First-principles data

When NiAu2(CN)8·8H2O [P-1] is calculated with r²SCAN+rVV10, the on-site magnetic moment m_Ni is 1.69 μB.